DFT results

According to LDA (VWN), Sb (Fm-3m, #225) has a density of states within about 0.2 eV of the Fermi level of 0.724 states/eV per atom and a mean Fermi velocity of 13.23 10⁵ m/s.

According to PBE, PtCoSi2 (P21, #4) has a density of states within about 0.2 eV of the Fermi level of 0.404 states/eV per atom.

According to r2SCAN+SOC, BiSb (P4/mmm) (started as P4/mmm) has a density of states within about 0.2 eV of the Fermi level of 0.537 states/eV per atom.

At the PBEsol level, NiCoHfSi2 (I-4m2, #119) (+1.2% biaxial strain parallel to (001)) shows a density of states within about 0.2 eV of the Fermi level of 0.794 states/eV per atom, an energy relative to the unstrained cell of 2.861 meV/atom and a mean in-plane stress, positive in tension of 2.872 GPa.